DFT results

Crystal  Symmetry  Case  Functional  Remark  Result
CaAuZn2Sn  No. 42  -  rev-vdW-DF2  -  density of states N(E) averaged over approximately E_F ± 0.4 eV 0.436 states/eV per atom
LaScAu2Ga2  No. 12  -  BLYP  -  density of states N(E) averaged over approximately E_F ± 0.4 eV 0.605 states/eV per atom
ZrSc7Sb4  No. 121  -  HSE  -  density of states N(E) averaged over approximately E_F ± 0.4 eV 0.582 states/eV per atom; ω_max(Γ) of the simulation cell 289.5 cm^-1; alloy formation enthalpy from the P4/nmm parent compounds Sc2Sb and Zr2Sb -9.546 meV/atom
ScPdSi  No. 187  -  r²SCAN  -  density of states N(E) averaged over approximately E_F ± 0.4 eV 0.383 states/eV per atom; direction-averaged Drude plasma frequency 3.916 eV; ω_p (basal plane) 3.445 eV; bare c-axis plasma frequency ω_p,c 4.719 eV; orientationally averaged ρλ figure of merit 18.27 10⁻¹⁶ Ω m²; basal-plane resistivity scaling figure of merit (ρ_0λ) 24.19 10⁻¹⁶ Ω m²
Y5C  No. 12  -  HSE12s  -  density of states N(E) averaged over approximately E_F ± 0.4 eV 1.051 states/eV per atom
ZrV5  No. 10  -  GGA-PBEsol  -  density of states N(E) averaged over approximately E_F ± 0.4 eV 1.623 states/eV per atom; ω_max(Γ) of the simulation cell 266.4 cm^-1
Mg4Rh4PbSi3  I4mm  -  OFR2  -  density of states N(E) averaged over approximately E_F ± 0.4 eV 0.429 states/eV per atom
V8NiPd2Pt  C2/m  -  optB88-vdW  -  density of states N(E) averaged over approximately E_F ± 0.4 eV 1.061 states/eV per atom
Nb4S3Se5  No. 156  uniaxial [1-100] strain of -2.4%  rVV10  -  density of states N(E) averaged over approximately E_F ± 0.4 eV 0.741 states/eV per atom; strain energy 4.821 meV/atom; σ (uniaxial, tension positive) -2.989 GPa
LaNb2Ru3  P4/mmm  -  HSE  -  density of states N(E) averaged over approximately E_F ± 0.4 eV 0.446 states/eV per atom
Ga2B5N6P  No. 160  -  r²SCAN  -  density of states N(E) averaged over approximately E_F ± 0.4 eV 0.032 states/eV per atom
In3GaNP2As  No. 6  -  r²SCAN  -  density of states N(E) averaged over approximately E_F ± 0.4 eV 0.031 states/eV per atom; ω_max(Γ) of the simulation cell 539.2 cm^-1; alloy formation enthalpy from the Pmm2 parent compounds In4NP2As and Ga4NP2As 1.806 meV/atom
TiFeCo3Au  R3m  -  GGA-PBEsol  doubtful  density of states N(E) averaged over approximately E_F ± 0.4 eV 1.032 states/eV per atom; spin polarization ratio near the Fermi energy -49.14 %; Hill-averaged shear modulus G_H 92.76 GPa; E_Hill 240.0 GPa; ω_max(Γ) of the simulation cell 369.9 cm^-1; maximum spin magnetic moment on a single atom 2.277 μB
In5GaS8  No. 82  P = 4 GPa  r²SCAN  -  density of states N(E) averaged over approximately E_F ± 0.4 eV 0.215 states/eV per atom
Nb4Mo  P-1  -  HSE  -  density of states N(E) averaged over approximately E_F ± 0.4 eV 0.913 states/eV per atom
Hf4CoAg  No. 123  -  GGA-PBEsol  -  density of states N(E) averaged over approximately E_F ± 0.4 eV 0.708 states/eV per atom; spin polarization ratio near the Fermi energy -6.55 %; maximum spin magnetic moment on a single atom 0.410 μB
Ta3VCo2  No. 42  -  GGA-PBEsol  -  density of states N(E) averaged over approximately E_F ± 0.4 eV 1.006 states/eV per atom; ω_max(Γ) of the simulation cell 345.4 cm^-1
SnPt2S2Te2Se2  No. 8  -  rVV10  -  density of states N(E) averaged over approximately E_F ± 0.4 eV 0.278 states/eV per atom; Hill-averaged shear modulus G_H 24.70 GPa; E_Hill 62.47 GPa; ω_max(Γ) of the simulation cell 264.9 cm^-1; alloy formation enthalpy from the C2/m parent compounds SnPt2S2Se4 and SnPt2S2Te4 8.228 meV/atom; Hill-averaged Poisson ratio 0.265
Si2CGe  No. 42  -  optB86b-vdW  -  density of states N(E) averaged over approximately E_F ± 0.4 eV 0.079 states/eV per atom
AlB2-type NbB2  P6/mmm  -  r2SCAN+rVV10  -  density of states N(E) averaged over approximately E_F ± 0.4 eV 0.332 states/eV per atom
NbSnO4  No. 198  -  r2SCAN+rVV10  -  density of states N(E) averaged over approximately E_F ± 0.4 eV 0.198 states/eV per atom
Mg2PtRhCu4  No. 139  -  rMS-RPBEl  -  density of states N(E) averaged over approximately E_F ± 0.4 eV 0.366 states/eV per atom
MnIr3  No. 10  -  MS1  -  density of states N(E) averaged over approximately E_F ± 0.4 eV 0.941 states/eV per atom; maximum spin magnetic moment on a single atom 3.493 μB
LaCo2Ge2  No. 139  -  HSE  -  density of states N(E) averaged over approximately E_F ± 0.4 eV 0.290 states/eV per atom; ω_max(Γ) of the simulation cell 293.1 cm^-1
TaNbW2Mo8  P-1  -  DFT-LDA  -  density of states N(E) averaged over approximately E_F ± 0.4 eV 0.528 states/eV per atom
Ge9Sn5  No. 160  -  DFT-LDA  -  density of states N(E) averaged over approximately E_F ± 0.4 eV 0.089 states/eV per atom
Y2TiAl9  No. 164  -  HSE  -  density of states N(E) averaged over approximately E_F ± 0.4 eV 0.263 states/eV per atom
IrPtRh2  P2/m  -  BLYP  -  density of states N(E) averaged over approximately E_F ± 0.4 eV 1.411 states/eV per atom
V9Ti2Re  Cmmm  +3% biaxial strain in the (010) plane  HSE03  -  density of states N(E) averaged over approximately E_F ± 0.4 eV 1.179 states/eV per atom
ScGe  P21/m  -  WC  -  density of states N(E) averaged over approximately E_F ± 0.4 eV 0.524 states/eV per atom
Ti2GeSi3  No. 123  -  SCAN  -  density of states N(E) averaged over approximately E_F ± 0.4 eV 0.716 states/eV per atom
La2AlGa  No. 5  -  HSE  -  density of states N(E) averaged over approximately E_F ± 0.4 eV 0.757 states/eV per atom